First-principles data

- the reaction Ru(acac)2(CO)2(g) + 19/2 O2(g) → Ru(s) + 6 CO2(g) + 6 CO(g) + 7 H2O(g), acac: acetylacetonate: r2SCAN+rVV10//rev-vdW-DF2 (remark: this method missed its lab check, putting depositions too far uphill) reaction energy (electronic) -31.03 eV, ΔrG at 200 °C, pi = 1 bar for every gas -37.27 eV, ΔrG at 300 °C, pi = 1 bar for every gas -38.51 eV, ΔrG at 400 °C, pi = 1 bar for every gas -39.75 eV
- reaction Mo(PhEt)2(g) + 16 H2O2(g) → Mo(s) + 16 CO2(g) + 26 H2(g), PhEt: ethylbenzene: rev-vdW-DF2 (remark: this method missed its lab check, putting depositions too far uphill) reaction energy (electronic) -39.66 eV, ΔrG at 200 °C, pi = 1 bar for every gas -58.71 eV, ΔrG at 300 °C, pi = 1 bar for every gas -61.66 eV, ΔrG at 400 °C, pi = 1 bar for every gas -64.64 eV
- the reaction Rh(acac)(cod)(g) + 63/4 O2(g) → Rh(s) + 11 CO2(g) + 2 CO(g) + 19/2 H2O(g), acac: acetylacetonate, cod: 1,5-cyclooctadiene: optB88-vdW//rev-vdW-DF2 (remark: this method missed its lab check, putting depositions too far uphill) reaction energy (electronic) -62.61 eV, ΔrG at 200 °C, pi = 1 bar for every gas -66.46 eV, ΔrG at 300 °C, pi = 1 bar for every gas -67.29 eV, ΔrG at 400 °C, pi = 1 bar for every gas -68.13 eV